Within r2SCAN, ZrIrAl (P6̄2m) (cell parameters taken from ZrIrSn) is found to have a density of states within about 0.2 eV of the Fermi energy of 0.607 states/eV per atom. Within r²SCAN-L, CrB-type zirconium monosilicide ([100] axis strained uniaxially by +2.25%) is found to have a density of states within about 0.2 eV of the Fermi energy of 0.276 states/eV per atom, an avg. Fermi velocity vF of 4.534 10⁵ m/s, an elastic strain energy of 4.455 meV/atom and a σ_uniaxial (tensile > 0) of 3.689 GPa. Within HLE17, Y4SiSe3 (I4/mmm) is found to have a density of states within about 0.2 eV of the Fermi energy of 0.361 states/eV per atom. Within r²SCAN+rVV10, Hf₃Zr₃CoSb₂ (P6̄2m) is found to have a density of states within about 0.2 eV of the Fermi energy of 0.666 states/eV per atom. Within AM05, CoNi₅ (P4/mmm) ((001) in-plane biaxial strain of +1.5%, no out-of-plane cell relaxation) is found to have a density of states within about 0.2 eV of the Fermi energy of 1.464 states/eV per atom, a spin polarization ratio near the Fermi energy of -76.73 % and a maximum spin magnetic moment on a single atom of 1.653 Bohr magnetons. Within PBEsol, TiCo₅ (F4̄3m) ((001) in-plane biaxial strain of +2.25%, no out-of-plane cell relaxation) (remark: doubtful) is found to have a density of states within about 0.2 eV of the Fermi energy of 1.252 states/eV per atom, a spin polarization ratio near the Fermi energy of -70.83 %, a maximum spin magnetic moment on a single atom of 1.687 Bohr magnetons, an E_MCA (positive: easy axis, negative: easy plane) of -0.025 meV/atom, a magnetocrystalline anisotropy constant K (K > 0 for an easy axis) of -0.337 MJ/m³ and an orbital part of the moment on the most strongly magnetic element of 0.069 Bohr magnetons. Within HSE12s, Co₃AgAl₄ (P4/mmm) (1.5 GPa) (remark: doubtful: the k-mesh, or the interpolation on it, may be too coarse) is found to have a density of states within about 0.2 eV of the Fermi energy of 0.236 states/eV per atom. Within r²SCAN+rVV10, ordered ScZr₀.₅Ti₀.₅Co₂ (P4/mmm) (+1.2% (100) biaxial strain) (remark: doubtful) is found to have a density of states within about 0.2 eV of the Fermi energy of 0.389 states/eV per atom, a spin polarization ratio near the Fermi energy of 58.69 %, a maximum spin magnetic moment on a single atom of 1.287 Bohr magnetons, an elastic strain energy of 3.339 meV/atom and a ⟨σ∥⟩ (tension positive) of 2.946 GPa. AlB2-type niobium diboride (+2.4% (101̄0) biaxial strain) was studied in SG4, where its density of states within about 0.2 eV of the Fermi energy equals 0.363 states/eV per atom, its avg. Fermi velocity vF equals 7.843 10⁵ m/s, its elastic strain energy equals 20.25 meV/atom and its ⟨σ∥⟩ (tension positive) equals 14.44 GPa. Within HSEsol, CsCl-type RuGa (-0.75% (001) biaxial strain) is found to have a density of states within about 0.2 eV of the Fermi energy of 0.527 states/eV per atom and an avg. Fermi velocity vF of 8.273 10⁵ m/s. Rh₃Co₄Ag (Pmm2) was studied in r2SCAN, where its density of states within about 0.2 eV of the Fermi energy equals 0.824 states/eV per atom, its spin polarization ratio near the Fermi energy equals -48.15 % and its maximum spin magnetic moment on a single atom equals 2.110 Bohr magnetons. W3Pt (Pm-3n) was studied in r2SCAN, where its density of states within about 0.2 eV of the Fermi energy equals 0.868 states/eV per atom, its Voigt–Reuss–Hill shear modulus equals 108.3 GPa, its isotropic Young's modulus in the Voigt–Reuss–Hill (VRH) scheme equals 291.7 GPa, its single-crystal elastic constant C11 equals 612.8 GPa, its single-crystal elastic constant C12 equals 168.5 GPa and its single-crystal elastic constant C44 equals 63.94 GPa.